Computed values

| Compound | System | Theory | Remark | Switching barrier [meV per 8-atom cell] |
|---|---|---|---|---|
| single-layer NbOBr2 with the NbOI2-type structure | at +4% strain along the metal-oxygen chain axis with the other axis held, uniform polarization reversal at fixed lattice | DFT (r2SCAN) | not checked against measurements | 208.48 |
| single-layer NbOCl2 with the NbOI2-type structure | at -2% strain along the halogen-bridged axis with the other axis held, uniform polarization reversal at fixed lattice | r²SCAN+rVV10 | not checked against measurements | 22.36 |
| an NbOI2-type monolayer of NbOI2 | at +2% biaxial strain, uniform polarization reversal at fixed lattice | r²SCAN+rVV10 | not checked against measurements | 68.73 |